Mo₄Co₃ [#191] by r²SCAN => imaginary part of the interband dielectric function at 0.5 eV 166, imaginary part of the interband dielectric function at 0.75 eV 107, imaginary part of the interband dielectric function at 1 eV 71, imaginary part of the interband dielectric function at 1.25 eV 53, imaginary part of the interband dielectric function at 1.5 eV 42, imaginary part of the interband dielectric function at 2 eV 32
OsGe₂ (osmium digermanide) [#12] by r²SCAN => imaginary part of the interband dielectric function at 3 eV 18, imaginary part of the interband dielectric function at 5 eV 19
Pd5AuGe [P4/mmm] by r²SCAN => imaginary part of the interband dielectric function at 0.5 eV 45, imaginary part of the interband dielectric function at 0.75 eV 37, imaginary part of the interband dielectric function at 1 eV 29, imaginary part of the interband dielectric function at 1.25 eV 28, imaginary part of the interband dielectric function at 1.5 eV 24, imaginary part of the interband dielectric function at 2 eV 16
Ca₃Ag₄Al₂ [#12] by r²SCAN => imaginary part of the interband dielectric function at 0.5 eV 80, imaginary part of the interband dielectric function at 0.75 eV 60, imaginary part of the interband dielectric function at 1 eV 41, imaginary part of the interband dielectric function at 1.25 eV 24, imaginary part of the interband dielectric function at 1.5 eV 19, imaginary part of the interband dielectric function at 2 eV 16
Sc₄CuAg [#216] by r²SCAN => imaginary part of the interband dielectric function at 3 eV 9.3, imaginary part of the interband dielectric function at 5 eV 4.9
FrKN₄ [#141] by r²SCAN => imaginary part of the interband dielectric function at 0.5 eV 15, imaginary part of the interband dielectric function at 0.75 eV 6.4, imaginary part of the interband dielectric function at 1 eV 2.1, imaginary part of the interband dielectric function at 1.25 eV 0.31, imaginary part of the interband dielectric function at 1.5 eV 0.05, imaginary part of the interband dielectric function at 2 eV 0.02
Ba₄Ge₂Bi₅ [#10] by r2SCAN+rVV10 => imaginary part of the interband dielectric function at 3 eV 9.8, imaginary part of the interband dielectric function at 5 eV 6.1
ordered Ta₀.₅Nb₂.₅Pt [#115] by r²SCAN => imaginary part of the interband dielectric function at 3 eV 18, imaginary part of the interband dielectric function at 5 eV 11